Q: What does DFT-r2SCAN give for the Ag-In-Sn compound AgInSn (I4mm, tetragonal) (remark: doubtful)?
A: The density of electronic states g(E) within roughly 0.2 eV on either side of the Fermi level is 0.473 states/eV per atom and the mean Fermi velocity ⟨v_F⟩ is 10.23 10⁵ m/s.

Q: What does DFT (LDA) give for the cadmium zinc sulfide CdZn2S3 (I-4m2, tetragonal) (biaxial ε_∥ = +2.25%, (001) plane)?
A: The reciprocal of the direction-averaged inverse hole effective mass is 0.322 m_0, the energy difference ΔE with respect to the unstrained lattice is 5.035 meV per atom and the average in-plane stress (σ_xx + σ_yy)/2 (tensile > 0) is 1.700 GPa.

Q: What does r2SCAN+rVV10 give for MgMn2Se2Te (Imm2) (remark: not the ground state)?
A: The formation energy from the elements is -0.93 eV atom⁻¹.

Q: What does B1WC give for Mg3HgSe2Te2 (R3m, rhombohedral)?
A: The atomic volume is 29.6 Å^3/atom.

Task: estimate the HSE12s result for the strontium copper antimonide SrCu4Sb2 (R-3m, rhombohedral).
Answer: calculated E_gap 0.00 eV

Q: What does SevenNet-0 (machine-learned potential) give for InGeSbI6 (P312) (remark: without LO-TO splitting)?
A: The highest optical phonon frequency at Γ is 129 1/cm.

Q: What does PET-OMAD-S (machine-learned potential) give for monoclinic MgWO4 (biaxial ε_∥ = -0.8%, (001) plane)?
A: The energy difference ΔE with respect to the unstrained lattice is 1.115 meV per atom and the average in-plane stress (σ_xx + σ_yy)/2 (tensile > 0) is -2.058 GPa.

Task: estimate the HSEsol result for the Nb-Ta-Ir compound Nb2TaIr (P4_2/mmc, tetragonal).
Answer: density of electronic states g(E) within roughly 0.2 eV on either side of the Fermi level 0.314 states/eV per atom

Task: estimate the DFT-PBEsol result for the Mg-Rh-Zn-Ga compound MgRhZnGa (F-43m, cubic).
Answer: density of electronic states g(E) within roughly 0.2 eV on either side of the Fermi level 0.380 states/eV per atom, mean Fermi velocity ⟨v_F⟩ 8.165 10⁵ m/s, c11 114.2 GPa, c12 122.8 GPa, c44 68.05 GPa and directionally averaged bare plasma frequency 6.782 eV

Task: estimate the DFT-PBEsol result for the zinc cadmium telluride Zn3CdTe4 (Amm2, orthorhombic).
Answer: lowest zone-center optical phonon frequency (negative if imaginary) 10.69 1/cm

Q: What does GFN1-xTB (tight binding) give for Ge3Si2C (P3m1, trigonal) (biaxial ε_∥ = -0.5%, (10-10) plane) (remark: without LO-TO splitting)?
A: The highest optical phonon frequency at Γ is 706 1/cm.

Task: estimate the BEEF-vdW result for double perovskite Sr2AlTaO6.
Answer: atomic volume 12.2 Å^3/atom